DFT results

compound, method, remark, harmonic free energy of adsorption at 10 Pa (200 °C) [eV], harmonic free energy of adsorption at 10 Pa (300 °C) [eV], harmonic free energy of adsorption at 10 Pa (400 °C) [eV]
CH2CCH2 on the (111) surface of molybdenum, rev-vdW-DF2, this method missed its lab check on binding energies, -1.37, -1.10, -0.84